DFT results

[DFT (r2SCAN)] BiGaO3 (space group Pmc21): ion-clamped dielectric constant (r²SCAN) = 5.15
[DFT (r2SCAN)] ordered In0.875Al0.125As (space group F-43m): ion-clamped dielectric constant (r²SCAN) = 11.97
[DFT (r2SCAN)] LiMg2AlO4 (space group Cmmm): ion-clamped dielectric constant (r²SCAN) = 2.94
[DFT (r2SCAN)] ZnGaAsS (space group R3m): ion-clamped dielectric constant (r²SCAN) = 8.03
[DFT (r2SCAN)] Zr4O5N2 (space group I4cm): ion-clamped dielectric constant (r²SCAN) = 5.98
[DFT (r2SCAN)] Li2MgTa2Nb2O8 (space group Pm): ion-clamped dielectric constant (r²SCAN) = 7.84
[DFT (r2SCAN)] BeSiAs2 (space group P-42c): ion-clamped dielectric constant (r²SCAN) = 9.74
[DFT (r2SCAN)] Sc2Zr8Ir9AuSb10 (space group Cm): ion-clamped dielectric constant (r²SCAN) = 14.98
[DFT (r2SCAN)] InNbO3 (space group R3m): ion-clamped dielectric constant (r²SCAN) = 7.45
[DFT (r2SCAN)] NaPbZrVO6 (space group R3m): ion-clamped dielectric constant (r²SCAN) = 5.71
[DFT (r2SCAN)] CuBe2AlS4 (space group I-4): ion-clamped dielectric constant (r²SCAN) = 5.49
[DFT (r2SCAN)] monoclinic LiVO3 (space group C2/c): ion-clamped dielectric constant (r²SCAN) = 3.66
[DFT (r2SCAN)] CsBe2I5 (space group P31m): ion-clamped dielectric constant (r²SCAN) = 3.48
[DFT (r2SCAN)] MgGeP2 (space group P-4m2): ion-clamped dielectric constant (r²SCAN) = 8.89
[DFT (r2SCAN)] Y2CF2 (space group P-3m1): ion-clamped dielectric constant (r²SCAN) = 6.11
[DFT (r2SCAN)] NaBi3S5 (space group C2/m): ion-clamped dielectric constant (r²SCAN) = 10.62
[DFT (r2SCAN)] KTl2LaS3 (space group P21/m): ion-clamped dielectric constant (r²SCAN) = 5.63
[DFT (r2SCAN)] RbLi2I2Br (space group Imm2): ion-clamped dielectric constant (r²SCAN) = 2.83
[DFT (r2SCAN)] ZnGeTeO6 (space group P321): ion-clamped dielectric constant (r²SCAN) = 4.35
[DFT (r2SCAN)] SnF3 (space group R-3): ion-clamped dielectric constant (r²SCAN) = 2.73
[DFT (r2SCAN)] CsBaP (space group Pbcn): ion-clamped dielectric constant (r²SCAN) = 6.48
[DFT (r2SCAN)] Ba4Zr3TiO12 (space group P4/mmm): ion-clamped dielectric constant (r²SCAN) = 4.80
[DFT (r2SCAN)] ordered Rb0.25K0.75TaO3 (space group Im-3m): ion-clamped dielectric constant (r²SCAN) = 4.88
[DFT (r2SCAN)] tetragonal perovskite TiSnO3 (space group P4mm): ion-clamped dielectric constant (r²SCAN) = 6.12
[DFT (r2SCAN)] AgI (space group F-43m): ion-clamped dielectric constant (r²SCAN) = 4.71 [measured: electronic permittivity 4.72 (zinc blende)]
[DFT (r2SCAN)] Sr9Y2O12 (space group P-3m1): ion-clamped dielectric constant (r²SCAN) = 3.63
[DFT (r2SCAN)] LaB3O6 (space group P21/c): ion-clamped dielectric constant (r²SCAN) = 3.51
[DFT (r2SCAN)] BaCu2Se2 (space group I4/mmm): ion-clamped dielectric constant (r²SCAN) = 9.37
[DFT (r2SCAN)] Na2BeSe2 (space group Ibam): ion-clamped dielectric constant (r²SCAN) = 4.23
[DFT (r2SCAN)] ZnAlAsSe (space group R3m): ion-clamped dielectric constant (r²SCAN) = 7.30
[DFT (r2SCAN)] ZnGa2GeP4 (space group I-42m): ion-clamped dielectric constant (r²SCAN) = 9.92